First-principles data

Calculations on the NH3/α-MoO3(010) adsorption system, bare surface (adsorbed without dissociation, 0.77/nm²) with r2SCAN+rVV10 yield a closest nonbonded contact between adsorbate N and surface Mo of 3.54 Å and a largest adsorption-induced change in N-H bond length of 0.001 Å.